Computed values

[LDA] ordered Cd₀.₅Hg₀.₅S₀.₂₅Se₀.₇₅ (112̄0) surface in P3m1, 10.7 Å thin film (remark: doubtful: it includes the strain energy of another functional's geometry): surface energy = 0.37 J/m²
[r2SCAN+D4] ordered Ga₀.₂₅Al₀.₇₅As in P3m1, neutral Ga antisite on the As site (site 7 of 8), 64-atom simulation cell (remark: doubtful): net spin moment of the cell = 0.208 μB, largest spin moment on one atom = 0.035 μB
[GGA-PBEsol] Nb₅In (110) surface in P4/mmm, 4.8 Å thin film: work function = 4.52 eV
[GGA-PBEsol] ordered ZnS₀.₂Se₀.₄Te₀.₄ in I4̄m2: formation energy = -0.56 eV per atom
[PET-OMat-S (machine-learned potential)] Ti4AuAg in P4/mmm: volume = 17.3 Å³ per atom
[HSE] LaRuIrP₂ (100) surface in P4/nmm, 4.2 Å thin film (remark: doubtful): density of states within about 0.2 eV of the Fermi level = 0.486 states/eV per atom
[GGA-PBEsol] double perovskite Sr₂CoOsO₆ in I4/m, neutral Co-site vacancy, 40-atom cell, chemical potentials of the pure elements (remark: doubtful): formation energy = 0.84 eV
[DD-r2SCANH] Cs2Li2ThSe4 in C2/m: theoretical widest gap near the Fermi level = 3.547 eV, theoretical gap between filled and empty levels = 3.547 eV
[HSE] ordered AlAs₀.₂₅Sb₀.₇₅ (112̄0) surface in P3m1, 8.5 Å thin film: theoretical band gap = 1.88 eV
[BEEF-vdW] Hf2ZrC2N in P3m1, Nb substituting for Hf (next to 3 C and 3 N), 1 in 8: substitution energy = 1.26 eV
[HSE] ScAuAl in P6̄2c, neutral Al antisite on the Sc site, 36-atom cell, chemical potentials of the pure elements (remark: doubtful: it includes the strain energy of another functional's geometry): formation energy = 1.42 eV
[r2SCAN+D3(BJ)] TaSnS₄ in P2₁/m, nanosheet, thickness 1 layer: theoretical band gap = 0.00 eV
[HSE] MgCd3Te4 in I-42m, Ga substituting for Cd (site 1 of 2), 1 in 12 (remark: doubtful): theoretical widest gap near the Fermi level = 1.058 eV, net spin moment of the cell = 1 μB
[GGA-PBEsol] MgYAu₂ (110) surface in P4/mmm, 7.2 Å thin film: work function = 3.51 eV
[LDA] rutile RuO₂, Ru-site Zr, 12.5% Zr-doped: density of states within about 0.4 eV of the Fermi level = 0.666 states/eV per atom
[r²SCAN] Mn₂Ni₃Cu₃ in R32: net magnetic moment = 1.11 μB per atom
[HSE] Cs₄PtO₄ (010) surface in C2/m, 9.9 Å thin film (remark: doubtful: it includes the strain energy of another functional's geometry): surface energy = 0.43 J/m²
[HSE06+D3(BJ)] ordered HfSe₁.₇₅S₀.₂₅ in Pm: theoretical band gap = 0.83 eV
[HSE12] Sr3InAlSi2 in Imm2: density of states within about 0.2 eV of the Fermi level = 0.219 states/eV per atom
[r²SCAN] Ca₂Pt₇CuP₃ in I4̄m2, neutral interstitial H, 26-atom simulation cell: density of states within about 0.4 eV of the Fermi level = 0.410 states/eV per atom
[TPSS] Ge₂Si₅ in I4̄m2: theoretical widest gap near the Fermi level = 0.482 eV, theoretical gap between filled and empty levels = 0.482 eV
[GGA-PBEsol] NbFeIr2 in P4/mmm, Ti substituting for Nb, 1 in 8: density of states within about 0.4 eV of the Fermi level = 0.783 states/eV per atom, spin polarisation near the Fermi level = -30.64 %, net spin moment of the cell = 8.683 μB, largest spin moment on one atom = 1.397 μB
[PET-OMAD-S (machine-learned potential)] NaHClBr in Cm: formation energy = -1.10 eV per atom
[HSE] LuPtP (112̄0) surface in P6̄m2, 10.1 Å thin film: work function = 4.29 eV